{"compound": "Lu4O3S3", "space_group": "Cm", "method": "PBE", "lattice constant a [Å]": 17.08, "lattice constant b [Å]": 3.679, "lattice constant c [Å]": 7.014, "density [g/cm³]": 6.822, "mean distance to the nearest neighbour [Å]": 2.248, "β of the conventional cell [°]": 111.2}
{"compound": "hexagonal gadolinium sesquioxide", "system": "+2% biaxial strain parallel to (0001)", "method": "PBEsol", "lattice constant a [Å]": 3.780, "lattice constant c [Å]": 5.697, "density [g/cm³]": 8.541, "mean distance to the nearest neighbour [Å]": 2.328, "shortest distance from O to its first shell of neighbours [Å]": 2.260, "longest distance from O to its first shell of neighbours [Å]": 2.597, "expt.": "unstrained Gd2O3 (Ia-3): density = 7630 kg/m³"}
{"compound": "orthorhombic ordered Zr0.5Ti0.5Si0.5Ge0.5", "space_group": "Pmm2, #25", "system": "-1.5% [100] uniaxial strain", "method": "PBEsol", "lattice constant a [Å]": 3.711, "lattice constant b [Å]": 3.850, "lattice constant c [Å]": 4.594, "density [g/cm³]": 6.066, "mean distance to the nearest neighbour [Å]": 2.674, "shortest distance from Ge to its first shell of neighbours [Å]": 2.674}
{"compound": "monoclinic ZrTi2PtSi4", "space_group": "Pm, #6", "method": "PBE", "lattice constant a [Å]": 5.275, "lattice constant b [Å]": 3.740, "lattice constant c [Å]": 6.389, "density [g/cm³]": 6.567, "mean distance to the nearest neighbour [Å]": 2.578, "β of the conventional cell [°]": 97.40}
{"compound": "ScGa2AlN4", "space_group": "P-42m", "system": "at 12 GPa", "method": "PBEsol", "lattice constant a [Å]": 4.494, "lattice constant c [Å]": 4.416, "density [g/cm³]": 4.979, "mean distance to the nearest neighbour [Å]": 1.903, "shortest distance from Ga to its first shell of neighbours [Å]": 1.928, "longest distance from Ga to its first shell of neighbours [Å]": 1.928}
{"compound": "Na2PtO6", "space_group": "R-3", "system": "at 1.5 GPa", "method": "PBE", "lattice constant a [Å]": 6.043, "lattice constant c [Å]": 9.887, "density [g/cm³]": 5.371, "mean distance to the nearest neighbour [Å]": 1.731, "shortest distance from Pt to its first shell of neighbours [Å]": 2.028, "longest distance from Pt to its first shell of neighbours [Å]": 2.028}
{"compound": "WMoGeSi3", "space_group": "Pm", "method": "PBEsol", "lattice constant a [Å]": 6.454, "lattice constant b [Å]": 3.224, "lattice constant c [Å]": 7.912, "density [g/cm³]": 8.809, "mean distance to the nearest neighbour [Å]": 2.593, "β of the conventional cell [°]": 90.01}
{"compound": "tetragonal Tm2Ho2HfNi15", "space_group": "P4/mmm, #123", "method": "PBE", "lattice constant a [Å]": 3.789, "lattice constant c [Å]": 19.02}